Task: estimate the DFT-LDA result for Ca$_2$NiPtGa (space group No. 44).
Answer: density of states within about 0.2 eV of the Fermi level 0.499 states/eV per atom

Task: estimate the SOGGA result for Ta2CdCl6 (space group C2/m) (remark: doubtful).
Answer: density of states within about 0.2 eV of the Fermi level 0.344 states/eV per atom

Task: estimate the PET-MAD-S 1.6 (machine-learned potential) result for ZrGa$_2$In (space group No. 123).
Answer: elastic constant C44 40.47 GPa, Poisson's ratio (Hill average) 0.335, longitudinal speed of sound in a polycrystal 4.006 km/s, transverse speed of sound in a polycrystal 1.996 km/s and elastic Debye temperature 250.4 K

Task: estimate the SOGGA result for TlAt (space group Fm-3m) (remark: doubtful).
Answer: static dielectric constant 19.6

Q: What does DFT-LDA give for Ge2SSeTe2 (space group P3m1, No. 156) (fixed Sn2SSeTe2 cell)?
A: The density of states within about 0.2 eV of the Fermi level is 0.841 states/eV per atom.

Task: estimate the RS-DDH result for AgAl$_2$S$_3$I (space group No. 8).
Answer: calculated band gap 3.39 eV

Task: estimate the HSE06 hybrid DFT result for V2Ni (space group Fmmm) (+1% biaxial strain in the (010) plane).
Answer: lowest optical phonon at the zone centre (negative if imaginary) 124.9 cm⁻¹

Task: estimate the DFT (PBEsol) result for Mg$_2$LaCu$_2$ (space group No. 139) (cell parameters taken from Mg$_2$LaPt$_2$).
Answer: resistivity from phonons at 300 K (in the basal plane) 14.85 μΩ cm, resistivity from phonons at 300 K (along c) 16.24 μΩ cm, electron-phonon coupling constant λ 0.378 and electrons' mean free path at 300 K 7.417 nm